[r2SCAN+rVV10] SiH3(NEt2) adsorbed on bare RuAl(110), coverage 1.00 per nm², intact (remark: at best metastable, as a reacted form is lower in r2SCAN+rVV10): net Bader charge on the adsorbate = 0.05 e, work function change on adsorption = -0.70 eV